Calculated properties

At the PBEsol+DMFT level, MnCo2Sn3 (Cmmm) (-1% biaxial strain in the (100) plane) shows a largest screened d-shell local moment in the paramagnetic phase of 3.010 μB and a largest instantaneous d-shell magnetic moment of 3.250 μB.
At the PBEsol+DMFT level, rutile-type RuO2 (-1.5% biaxial strain in the (001) plane) shows a largest screened d-shell local moment in the paramagnetic phase of 0.573 μB, a largest instantaneous d-shell magnetic moment of 1.635 μB and a mass enhancement m*/m of 1.577.
According to PBEsol+DMFT, PtNi5 (Cmmm) (on the lattice of CoNi5) has a largest screened d-shell local moment in the paramagnetic phase of 0.282 μB, a largest instantaneous d-shell magnetic moment of 1.039 μB and a mass enhancement m*/m of 1.898.
According to PBEsol+DMFT, Co3IrRu2Ta2 (C2/m) has a largest screened d-shell local moment in the paramagnetic phase of 0.334 μB, a largest instantaneous d-shell magnetic moment of 1.514 μB and a mass enhancement m*/m of 1.388.
According to PBEsol+DMFT, Ga3Co2Mn (P4/mmm) (-2.4% biaxial strain in the (110) plane) has a largest screened d-shell local moment in the paramagnetic phase of 2.548 μB and a largest instantaneous d-shell magnetic moment of 2.974 μB.
According to PBEsol+DMFT, TiMo2Zr6N3 (C2/m) has a largest screened d-shell local moment in the paramagnetic phase of 0.115 μB, a largest instantaneous d-shell magnetic moment of 1.790 μB and a mass enhancement m*/m of 1.060.
According to PBEsol+DMFT, Sn3RhLa (I4mm) has a largest screened d-shell local moment in the paramagnetic phase of 0.052 μB, a largest instantaneous d-shell magnetic moment of 1.124 μB and a mass enhancement m*/m of 1.023.
At the PBEsol+DMFT level, MgZrPdAl (F-43m) (on the lattice of MgZrPdZn) shows a largest screened d-shell local moment in the paramagnetic phase of 0.026 μB, a largest instantaneous d-shell magnetic moment of 0.749 μB and a mass enhancement m*/m of 1.009.
At the PBEsol+DMFT level, AlCuNiTi (F-43m) (at 12 GPa) shows a largest screened d-shell local moment in the paramagnetic phase of 0.106 μB, a largest instantaneous d-shell magnetic moment of 1.631 μB and a mass enhancement m*/m of 1.170.
According to PBEsol+DMFT, RhFeSrP2 (I-4m2) has a largest screened d-shell local moment in the paramagnetic phase of 0.198 μB, a largest instantaneous d-shell magnetic moment of 1.738 μB and a mass enhancement m*/m of 1.213.
According to PBEsol+DMFT, atokite (SnPd3) has a largest screened d-shell local moment in the paramagnetic phase of 0.018 μB, a largest instantaneous d-shell magnetic moment of 0.674 μB and a mass enhancement m*/m of 1.026.
According to PBEsol+DMFT, Cu4NaP3 (R-3m) has a largest screened d-shell local moment in the paramagnetic phase of 0.006 μB, a largest instantaneous d-shell magnetic moment of 0.438 μB and a mass enhancement m*/m of 1.003.
According to PBEsol+DMFT, V2MoS6 (R-3) (+1.6% uniaxial strain along [11-20]) has a largest screened d-shell local moment in the paramagnetic phase of 0.386 μB, a largest instantaneous d-shell magnetic moment of 1.855 μB and a mass enhancement m*/m of 1.324.
According to PBEsol+DMFT, RuZr2Ta2 (I4/mmm) (on the lattice of Ta2Nb2Ru) has a largest screened d-shell local moment in the paramagnetic phase of 0.083 μB, a largest instantaneous d-shell magnetic moment of 1.504 μB and a mass enhancement m*/m of 1.018.
According to PBEsol+DMFT, Mo2TaTiGe2 (P4mm) has a largest screened d-shell local moment in the paramagnetic phase of 0.146 μB, a largest instantaneous d-shell magnetic moment of 1.726 μB and a mass enhancement m*/m of 1.102.
According to PBEsol+DMFT, Co2N (Pnnm) has a largest screened d-shell local moment in the paramagnetic phase of 0.291 μB, a largest instantaneous d-shell magnetic moment of 1.549 μB and a mass enhancement m*/m of 1.639.